We ran DFT-HSE06 on Li₂CdGeSe₄ (space group #121) and found that its calculated band gap is 2.12 eV. When Li2CdGeSe4 (orthorhombic) is measured, the band gap is 2.5 eV.
When Na₂SrAsF (space group #123) is calculated with DFT-PBEsol, the calculated band gap is 0.50 eV.
When Zr₂HfC₂N (space group #164) is calculated with DFT-PBEsol, the calculated band gap is 0.00 eV.
When ZrWGeSi3 (space group P4mm) is calculated with DFT-r2SCAN, the calculated band gap is 0.00 eV.
When TiNb₂Si₂ (space group #127) is calculated with SCAN, the calculated band gap is 0.00 eV.
When CdAlPSe (space group #160) is calculated with B1WC, the calculated band gap is 2.44 eV.
When ordered TlGaS₁.₅Te₀.₅ (space group #156) (P = 1 GPa) is calculated with HISS+SOC, the calculated band gap is 0.56 eV.
We ran HISS+SOC on HfSnTe4 (space group I-4) and found that its calculated band gap is 0.96 eV.
When w-BN (space group P63mc) (-1.5% uniaxial strain along [11-20]) is calculated with GW (G0W0@PBEsol), the calculated band gap is 6.62 eV. In experiments on unstrained BN (hexagonal, P63/mmc), the band gap is 6.4 eV (approximate).
We ran SCAN on BaSr₂ZrSn₂O₉ (space group #156) and found that its calculated band gap is 3.70 eV.
When ordered Ba₀.₃₇₅Sr₀.₆₂₅Pb₂ (space group #6) (fixed Ba₃Sr₅Sn₁₆ cell) is calculated with DFT-r2SCAN, the calculated band gap is 0.00 eV.
We ran DFT-r2SCAN on Sc₃Pd₂Cu (space group #123) and found that its calculated band gap is 0.00 eV.
We ran DFT-HSE06 on In2AlGaS6 (space group P1) (on the lattice of In2AlGaSe6) and found that its calculated band gap is 2.72 eV.
When Mg2CdHgSSe3 (space group Amm2) is calculated with DFT-HSE06, the calculated band gap is 1.84 eV.
We ran GLLB-SC on Sr₂TeBr₂ (space group #166) (ε = +2.25% along [0001], all other strain components zero) and found that its calculated band gap is 5.18 eV.
We ran HSE12s on LaCo₂Al (space group #166) (fixed LaPd₂Al cell) and found that its calculated band gap is 0.00 eV.
We ran DFT (LDA) on Ti₂Os (space group #164) and found that its calculated band gap is 0.00 eV.
When LaYBi₂ (space group #166) (ε_biax = +1% in the (101̄0) plane, all other strains zero) is calculated with rev-vdW-DF2, the calculated band gap is 0.00 eV.
When PbSnSe2 (space group Cm) is calculated with r2SCAN+rVV10, the calculated band gap is 0.51 eV.
We ran DFT-HSE06 on AuSiAs (space group #160) and found that its calculated band gap is 1.37 eV.
When phosphorus (space group #38) ((001) in-plane biaxial strain of -2%) is calculated with DFT (LDA), the calculated band gap is 0.61 eV. As measured, unstrained P (black phosphorus, Cmce) has a band gap of 0.3 eV (direct).
We ran DFT-HSE06 on Al₂NP (space group #156) and found that its calculated band gap is 0.33 eV.
We ran DFT-HSE06 on ordered AgInTe₀.₅Se₁.₅ (space group #5) and found that its calculated band gap is 0.94 eV.
When Hf2Al (space group Amm2) is calculated with DFT-PBEsol, the calculated band gap is 0.00 eV.